At the r²SCAN level, a C dopant on a N site (C_{N}) in Ga4NPAs2 [Pmm2] (1/4 substitution) shows a mean density of states in a window of roughly ±0.4 eV centred on E_F of 0.181 states/eV per atom. At the HSE06 level, a neutral vacancy on the La sublattice (V_{La}) in ordered LaCuGe0.5Sn0.5 [P-6m2] (24-site supercell) (remark: doubtful) shows a mean density of states in a window of roughly ±0.4 eV centred on E_F of 0.403 states/eV per atom. According to HSE03, BaLaGeSn [Amm2] has a mean density of states in a window of roughly ±0.4 eV centred on E_F of 0.677 states/eV per atom. According to GGA-PBEsol, a Ta dopant on a Ti site (Ta_{Ti}) (14-fold site) in ordered TiNiCuIn0.5Al0.5 [P-4m2] (1/8 substitution) has a mean density of states in a window of roughly ±0.4 eV centred on E_F of 0.468 states/eV per atom. At the AM05 level, a neutral O interstitial (O_{i}) in yttrium zinc gallium germanide (Y3ZnGa3Ge2) [P31m] (27-site supercell) shows a mean density of states in a window of roughly ±0.4 eV centred on E_F of 0.380 states/eV per atom. At the r²SCAN level, a neutral vacancy on the Cu sublattice (V_{Cu}) (next to 4 Al, 3 Cu and 4 Ir) in Ir2Cu3Al3 intermetallic [P3m1] (32-site supercell) shows a mean density of states in a window of roughly ±0.4 eV centred on E_F of 0.357 states/eV per atom. At the LDA level, iridium nickel silver oxide (IrNi2AgO6) [R3] shows a mean density of states in a window of roughly ±0.4 eV centred on E_F of 0.790 states/eV per atom and a largest local magnetic moment (spin contribution) of 0.017 Bohr magnetons. According to GGA-PBEsol, an Au dopant on a Mg site (Au_{Mg}) in MgIrZn2 intermetallic [I-4m2] (1/9 substitution) has a mean density of states in a window of roughly ±0.4 eV centred on E_F of 0.376 states/eV per atom.